Task: estimate the HSE06 hybrid DFT result for a vanadium-for-Ga substitution in 3C-GaP (total magnetic moment 2 μB for q = 0 and 3 μB for q = -1) (remark: such energies were too low in their lab check).
Answer: vertical photoluminescence energy for electron capture at charge 0 0.47 eV, vertical optical transition energy for electron ionization at q = -1 0.85 eV, vertical luminescence energy for valence-band hole capture, initial defect charge -1 1.41 eV and vertical optical ionization energy, hole to the valence band, initial charge state 0 1.79 eV

Task: estimate the DD-PBE0 on HSE06 geometries result for Sb on Sn's site next to Zn on Sn's site in rutile SnO2 (P42/mnm) (charge +1, spin 1, about C1 symmetry, nucleus: Sn with 6 O at 2.03 to 2.08 Å, 4.68 Å from the atom with the most spin) (remark: the isotropic part lacks core polarization).
Answer: isotropic ¹¹⁹Sn hyperfine coupling constant A_iso 12.6 MHz and anisotropic ¹¹⁹Sn hyperfine coupling constant b (A∥ = a + 2b) 0.20 MHz

Q: What does binary-encounter-Bethe (BEB) theory on G0W0 levels//ωB97X-D3(BJ) give for gaseous Ru(Me-amd)2 (name: bis(N,N'-dimethylacetamidinato)ruthenium) (remark: not checked against measurements)?
A: The Maxwellian electron-impact ionization rate coefficient at Te = 2 eV is 3e-15 m³/s, the Maxwellian electron-impact ionization rate coefficient at Te = 3 eV is 1.5e-14 m³/s, the Maxwellian electron-impact ionization rate coefficient at Te = 5 eV is 7.4e-14 m³/s and the Maxwellian electron-impact ionization rate coefficient at Te = 10 eV is 3.2e-13 m³/s.

Task: estimate the r2SCAN+rVV10 result for one NO molecule on free-standing graphene with a six-atom pore (one ring) (chemisorbed, molecule dissociated) (remark: one such state, which may not be the lowest).
Answer: distance between the center of mass and the sheet midplane 0.00 Å, lateral distance of the center of mass from the defect center 0.82 Å, Bader charge of the molecule's atoms together -1.99 e, minimum distance between N of the molecule and C of the sheet 1.40 Å, minimum distance between O of the molecule and C of the sheet 1.43 Å and N-O distance between the molecule's formerly bonded atoms 2.980 Å

Q: What does RPBE on r2SCAN geometries give for La diffusion via vacancies in AlTi2C (P63/mmc) (replacing aluminum, with an aluminum-site vacancy as its partner) (remark: not checked against measurements)?
A: The binding energy of the solute–vacancy pair (positive values mean binding) is 0.29 eV.

Q: What does DD-PBE0 on HSE06 geometries give for a Mg-for-Hf substitution neighboring a Cu interstitial in monoclinic HfO2 (P21/c) (charge 0, spin 1/2, about C1 symmetry, nucleus: Mg with 6 O at 2.01 to 2.33 Å and 1 Cu at 2.46 Å, part of the defect, 2.46 Å from the atom with the most spin) (remark: the isotropic part lacks core polarization)?
A: The isotropic hyperfine constant a(²⁵Mg) is 0.88 MHz and the anisotropic ²⁵Mg hyperfine coupling constant b (A∥ = a + 2b) is -0.18 MHz.

Task: estimate the r2SCAN meta-GGA result for an O atom (bonded to 2 In and 1 Ga; 3.20 Å from the defect) at an O vacancy with one H 3.1 Å away (charge -1; as H on metal; the missing O was bonded to 4 In; the metals nearest to the vacant site are In at 1.7 Å, In at 1.9 Å, In at 2.2 Å, In at 3.1 Å and In at 3.7 Å) in amorphous In-Ga-Zn oxide (In:Ga:Zn = 10:1:1) (remark: such values missed their lab check; a learned potential made the glass; it may ionize in a larger cell; metals trap two of the electrons, and in HSE06 such forms are almost never as stable as charge +1).
Answer: ¹⁷O quadrupole coupling constant (C_Q) 3.29 MHz and electric-field-gradient (EFG) asymmetry η 0.68

Task: estimate the PBE0-D3(BJ)//ωB97X-D3(BJ) result for the product complex of the gas-phase ligand exchange PtH2(MeCp)(CH3) + AlH3 → PtH3(MeCp) + AlH2(CH3) (spin-zero state) (remark: not checked against measurements).
Answer: enthalpy relative to the separated reactants at 298 K -129.2 kJ mol⁻¹

Q: What does PBEsol ΔSCF on HSE06 geometries give for a Si atom (bonded to 1 O at 1.62 Å and 3 N at 1.68 to 1.77 Å; bonded to the added O; 2.2 Å into the amorphous Si3N4 from the interface) at interstitial O (charge 0; 2.4 Å into the amorphous Si3N4 from the interface) in a stack of SiO2/Si3N4 stack (remark: atoms' shifts narrowly missed their lab check; one small model of the interface; atoms move off their sites; the frozen core made Si's shifts 12% too large in test molecules)?
A: The Si 2p binding energy shift with respect to the same atom without the defect is -0.39 eV, the Si 2p chemical shift due to initial-state effects, relative to the same atom in the defect-free system is -0.73 eV and the final-state relaxation contribution to the Si 2p BE shift vs. the same atom with no defect is 0.34 eV.

Task: estimate the HSE06 on r2SCAN geometries result for an O atom (bonded to 4 Zn; 3.12 Å from the defect) at an O vacancy holding two H (charge 0; as two H on metals; the missing O was bonded to 4 Zn; nearest metals Zn at 2.0 Å, Zn at 2.1 Å, Zn at 2.4 Å, Zn at 2.8 Å and Zn at 2.9 Å) in amorphous Ga-Zn mixed oxide with a molar Ga-to-Zn ratio of 1:5 (remark: such values missed their lab check; a learned potential made the glass; includes a lasting rearrangement of the glass).
Answer: ¹⁷O quadrupole coupling constant (C_Q) -2.62 MHz

Task: estimate the rev-vdW-DF2 + harmonic transition-state theory result for out-diffusion of H at the C54-TiSi2(131) surface terminated by both Si and Ti (axes a < b < c, the most weakly bound atom of an adsorbed layer of 9.5 H atoms/nm² (7 per cell), with the others left on the surface, from its most stable site 2.15 to 4.3 Å deep to that up to 2.15 Å deep, no tunneling) (remark: not checked against measurements).
Answer: decadic logarithm of the 200 °C rate coefficient in s⁻¹ 8.0, decadic logarithm of the 300 °C rate coefficient in s⁻¹ 8.9 and decadic logarithm of the 400 °C rate coefficient in s⁻¹ 9.6

Q: What does DFT (PBEsol) give for a Ru interstitial in anatase TiO2 (at the lowest point of the migration energy curve) (remark: a rival form or path lies close; the supercell may bias an open shell's anisotropy; not checked against measurements)?
A: The min eig(Pij), elastic dipole tensor, q = +4, EF − E_VBM = 0 (positive for expansion) is 15.3 eV, the intermediate principal component of the defect elastic dipole in charge state +4, Fermi energy at the valence-band maximum, positive for a defect that expands the host is 22.8 eV and the most positive principal value of the elastic dipole tensor for charge state +4, Fermi level pinned at the VBM (positive for an expansive defect) is 27.7 eV.